Simulation summary

crystal  system  method  remark  interatomic potential at 2 Å [eV]  interatomic potential at 2.2 Å [eV]
Si–I pair (neutral atoms, isolated)  lowest-energy electronic solution found, vs. two non-interacting atoms  scalar-relativistic Hartree-Fock  not checked against measurements  0.319  -1.413